Relaxed structures from a DFT study of the reaction SiN(CH3)2* → N(CH3)2* + Si* on Ru/Si-terminated CsCl-type RuSi(110) precovered with 6.2 C per nm²

They can include metastable forms and reference structures, such as a clean host or a free molecule. Learned potentials proposed many of the starting structures, and made any amorphous part.

A slab (C6Ru32Si32), relaxed in rev-vdW-DF2 with the first 32 atoms held:
70
Lattice="10.1525 0 0 -3.3842 9.5719 0 0 0 25" pbc="T T F"
Ru 0.846 1.196 6
Si 3.384 1.196 6
Ru 5.922 1.196 6
Si 8.46 1.196 6
Si 0 3.59 6
Ru 2.538 3.59 6
Si 5.076 3.59 6
Ru 7.614 3.59 6
Ru -0.846 5.982 6
Si 1.692 5.982 6
Ru 4.23 5.982 6
Si 6.768 5.982 6
Si -1.692 8.375 6
Ru 0.846 8.375 6
Si 3.384 8.375 6
Ru 5.922 8.375 6
Si 0 0 8.072
Ru 2.538 0 8.072
Si 5.076 0 8.072
Ru 7.614 0 8.072
Ru -0.846 2.393 8.072
Si 1.692 2.393 8.072
Ru 4.23 2.393 8.072
Si 6.768 2.393 8.072
Si -1.692 4.786 8.072
Ru 0.846 4.786 8.072
Si 3.384 4.786 8.072
Ru 5.922 4.786 8.072
Ru -2.538 7.179 8.072
Si 0 7.179 8.072
Ru 2.538 7.179 8.072
Si 5.076 7.179 8.072
Si 8.46 1.147 10.077
Ru 0.84 1.184 10.063
Ru 5.858 1.22 10.139
Ru 2.565 3.648 10.094
Si 5.074 3.592 10.134
Ru 7.58 3.554 10.142
Ru -0.845 5.945 10.073
Si 6.753 5.932 10.146
Si 1.676 5.995 10.147
Ru 4.263 6.001 10.092
Si 3.367 8.349 10.127
Si -1.676 8.395 10.144
Ru 0.851 8.376 10.091
Ru 5.95 8.378 10.059
Si 3.345 1.205 10.162
Si 0.016 3.536 10.19
Ru 7.56 7.157 12.04
Ru 4.236 9.514 12.02
Ru 2.539 7.116 12.088
Ru -0.748 9.554 12.139
Si 6.988 2.16 12.211
Ru 4.045 2.432 12.239
Ru 9.289 2.423 12.153
Ru 0.78 4.676 12.187
Ru 5.729 4.771 12.193
C -0.832 6.023 12.17
Si 1.814 9.531 12.203
Si 5.045 7.139 12.305
Si 0.344 0.451 12.399
Si 3.12 4.687 12.421
Si 0.25 7.465 12.459
C 6.076 8.57 12.527
Si 8.002 4.847 12.831
C 5.651 3.007 13.09
C 2.122 3.26 13.052
C 4.098 5.951 13.252
C -0.766 3.767 13.422
Si 2.257 1.651 13.819
